crystal, symmetry, case, method, remark, result
As2BaIrMn, I-4m2, -, r2SCAN, not the ground state, a-axis lattice constant 4.045 angstrom; lattice parameter c 13.28 angstrom
CuO7P2Zn, C2, -, r2SCAN, -, a-axis lattice constant 6.717 angstrom; cell length b 8.197 angstrom; lattice parameter c 4.542 angstrom
Al3Hf2Ti2, Cmmm, -, r2SCAN, -, a-axis lattice constant 5.248 angstrom; cell length b 9.090 angstrom; lattice parameter c 5.154 angstrom
Ti4Co7Ge6, Im-3m, "Ga substituting for Co (6-fold site), 1 in 14", r2SCAN, -, a-axis lattice constant 7.662 angstrom; average of the 6 shortest interatomic distances from the doping site 2.507 angstrom; change in average atomic volume 2.844 %
rock-salt ZnO, Fm-3m, "V substituting for Zn, 6.25% V", r2SCAN, -, a-axis lattice constant 4.274 angstrom; average of the 6 shortest interatomic distances from the doping site 2.148 angstrom; change in average atomic volume 0.422 %
Co2Sc7Se2, Imm2, "substitutional vanadium on the Sc site (next to 3 Se), 1 out of 21", r2SCAN, -, a-axis lattice constant 3.548 angstrom; cell length b 13.94 angstrom; lattice parameter c 8.565 angstrom; average of the 3 shortest interatomic distances from the doping site 2.793 angstrom; change in average atomic volume -0.957 %
CaIn5O8, F-43m, "Sn(In) defect (4-fold site), 1 out of 20", r2SCAN, -, a-axis lattice constant 9.293 angstrom; average of the 4 shortest interatomic distances from the doping site 2.312 angstrom; change in average atomic volume 0.536 %
CaGeLi2, Fm-3m, "Cd(Li) defect, 1 out of 32", r2SCAN, -, a-axis lattice constant 6.609 angstrom; average of the 8 shortest interatomic distances from the doping site 2.950 angstrom; change in average atomic volume 0.868 %
BaO3Sn2, Pca2_1, "P(O) defect (site 2 of 3), 1 out of 12", r2SCAN, -, a-axis lattice constant 10.09 angstrom; cell length b 8.601 angstrom; lattice parameter c 5.921 angstrom; average of the 2 shortest interatomic distances from the doping site 2.485 angstrom; change in average atomic volume 4.904 %
Fe7MnNi3Pt3, P4mm, -, PBEsol, -, a-axis lattice constant 2.617 angstrom; lattice parameter c 24.86 angstrom
Hf3Si2, P4/mbm, "Zn substituting for Si, 1 in 12", r2SCAN, -, a-axis lattice constant 7.034 angstrom; lattice parameter c 3.635 angstrom; average of the 9 shortest interatomic distances from the doping site 2.760 angstrom; change in average atomic volume 0.270 %
Pd5V, Cmmm, -, r2SCAN, -, a-axis lattice constant 3.887 angstrom; cell length b 11.65 angstrom; lattice parameter c 3.899 angstrom; density 10.97 g/cm3; mean distance to the closest neighbouring atom 2.710 angstrom; average bond length from V to its 12 closest atoms 2.728 angstrom
Ga2In2SeTe3, P3m1, -, rev-vdW-DF2, -, a-axis lattice constant 4.151 angstrom; lattice parameter c 17.10 angstrom
B6Sc2Ti, P-31m, "Zr(Sc) defect, 1 out of 12", r2SCAN, -, a-axis lattice constant 5.377 angstrom; lattice parameter c 3.424 angstrom; average of the 12 shortest interatomic distances from the doping site 2.497 angstrom; change in average atomic volume 0.210 %
CsGdS2, P6_3/mmc, "Bi(S) defect, 1 out of 16", PBEsol, -, a-axis lattice constant 4.097 angstrom; lattice parameter c 16.07 angstrom; average of the 3 shortest interatomic distances from the doping site 3.123 angstrom; change in average atomic volume 2.467 %
C5HfNb2Si2, Cm, "Fe(Nb) defect (site 2 of 2), 1 out of 6", PBEsol, -, a-axis lattice constant 5.635 angstrom; cell length b 3.254 angstrom; lattice parameter c 13.88 angstrom; average of the 4 shortest interatomic distances from the doping site 1.985 angstrom; change in average atomic volume -1.791 %
NTiZr2, Immm, -, r2SCAN, -, a-axis lattice constant 3.327 angstrom; cell length b 4.083 angstrom; lattice parameter c 9.967 angstrom
YWN3, Cmcm, -, HSE06, -, a-axis lattice constant 3.423 angstrom; cell length b 13.15 angstrom; lattice parameter c 6.018 angstrom; density 7.718 g/cm3; mean distance to the closest neighbouring atom 1.947 angstrom; shortest nearest-neighbor distance 1.810 angstrom
CdCu2GeS2Se2, C2, "Ga(Cd) defect, 1 out of 4", r2SCAN, -, a-axis lattice constant 12.11 angstrom; cell length b 5.610 angstrom; lattice parameter c 5.621 angstrom; average of the 4 shortest interatomic distances from the doping site 2.402 angstrom; change in average atomic volume -0.508 %
AlCN2Ti4, P6_3/mmc, "P(N) defect, dopant: P, 25%", r2SCAN, -, a-axis lattice constant 3.057 angstrom; lattice parameter c 24.09 angstrom; average of the 6 shortest interatomic distances from the doping site 2.433 angstrom; change in average atomic volume 6.401 %
HgP2, Cm, "Sb(P) defect (site 2 of 2), 1 out of 24", r2SCAN+D3(BJ), -, a-axis lattice constant 5.693 angstrom; cell length b 3.289 angstrom; lattice parameter c 7.642 angstrom; average of the 3 shortest interatomic distances from the doping site 2.562 angstrom; change in average atomic volume 2.042 %
BeHg3Te4, Amm2, -, r2SCAN, -, a-axis lattice constant 4.475 angstrom; cell length b 8.974 angstrom; lattice parameter c 12.76 angstrom; density 7.266 g/cm3; mean distance to the closest neighbouring atom 2.658 angstrom; average bond length from Te to its 4 closest atoms 2.758 angstrom
Ba2O6SnTi, Pmm2, "H(O) defect (site 2 of 5), dopant: H, 16.7%", PBEsol, -, a-axis lattice constant 4.105 angstrom; cell length b 8.107 angstrom; lattice parameter c 4.140 angstrom; average of the 2 shortest interatomic distances from the doping site 2.060 angstrom; change in average atomic volume 3.096 %
lead zirconate (PbZrO3), Pbam, "Ti(Zr) defect, 1 out of 8", HSE06, -, a-axis lattice constant 5.898 angstrom; cell length b 11.73 angstrom; lattice parameter c 8.164 angstrom; average of the 6 shortest interatomic distances from the doping site 2.012 angstrom; change in average atomic volume -1.395 %